amorphous InGaZnO4 of low density (5.24 g/cm³), In atom (bonded to 5 O; 3.52 Å from the defect) at an O vacancy holding two H (charge +2; as one H on metal and a hydroxyl; the missing O was bonded to 2 Ga and 1 Zn; nearest metals Ga at 1.8 Å, Zn at 2.0 Å, Ga at 2.7 Å, Zn at 3.1 Å and Zn at 3.6 Å) | HSE06 on r2SCAN geometries (remark: such values missed their lab check, which had only other elements; a learned potential made the glass) | ¹¹⁵In quadrupolar coupling constant C_Q: 170 MHz